Simulation summary

Pb$_{2}$ScBiO$_{6}$ (Fm$\bar{3}$m), on the lattice of Ba2ScBiO6 by TPSS → calculated band gap 1.75 eV
ZnMnPd6 (P4/mmm) by MACE-MPA-0 (machine-learned potential) → compression modulus 138 GPa
zinc germanium arsenide (R3m) by HSE06 → calculated band gap 0.00 eV [experimental value: ZnGeAs2 (chalcopyrite, I-42d): band gap 1.15 eV (300 K)]
scheelite strontium tungstate (I4$_{1}$/a), +3% shear strain between [001] and [100] by PBEsol (remark: doubtful) → harmonic average of the effective mass of holes over crystal directions 2.406 m_0